formula & space group & functional & result \\
\hline
TlNa2AgO2 & I4mm & r2SCAN+D4 & lowest zone-center optical phonon frequency (negative if imaginary) 43.82 cm^-1 \\
tetragonal Ni$_{3}$GeO$_{5}$ & P4/nmm & PBE+U & magnetic moment 0.0 μB per atom \\